First-principles data

Formula & Case & Theory & Remark & Result \\
\hline
non-crystalline InGaZnO$_4$ formed by cooling at 270 kelvin per picosecond & O atom (neighbours Ga at 1.86 Å (which has 4 O), Zn at 1.96 Å (5 O), In at 2.22 Å (6 O), In at 2.30 Å (5 O); 1.55 Å from the defect) at an O vacancy (charge +2; the missing O was bonded to 3 In and 1 Zn; nearest metals In at 1.8 Å, Zn at 2.2 Å, In at 2.4 Å, In at 2.6 Å and Zn at 3.3 Å) & r2SCAN ΔSCF & not checked against measurements; a learned potential made the glass; includes a lasting rearrangement of the glass; without the cell's charged background, about 0.2 eV higher per unit of positive charge & core-level O 1s binding-energy shift (relative to its element's mean in the defect-free film) 0.84 eV \\
α-cristobalite SiO2(101) with 4.9 single silanols per nm² & O atom (in Cl3H3HfO4Ta; bonded to H, Ta and Hf) of the adsorbed product of the step Ta-O-H* + HfCl4 → Ta-O-HfCl3* + HCl (earlier: TaCl5 binds at O-H and loses Cl as HCl, then H2O replaces the grafted group's Cl with OH, releasing HCl (four times)), coverage 0.61 per nm² & HSE06 ΔSCF on r2SCAN+rVV10 geometries & not checked against measurements; the product may have lower forms & core-level O 1s binding-energy shift (relative to O bonded to 2 H in gaseous H2O) -1.61 eV \\
nitrided SiO$_2$ film on the polar 4H-SiC surfaces & O atom (bonded to 2 Si at 1.58 to 1.71 Å with an angle of 131°; 2.6 Å from the defect's centre; 0.9 Å into the amorphous SiO2 from the interface at the Si face (0001) of 4H-SiC) at an O vacancy (charge +2; 0.9 Å into the amorphous SiO2 from the interface at the Si face (0001) of 4H-SiC) in a stack & r2SCAN ΔSCF on HSE06 geometries & atoms' shifts narrowly missed their lab check; one small model of the interface & core-level O 1s binding-energy shift (relative to the same atom without the defect) 2.11 eV \\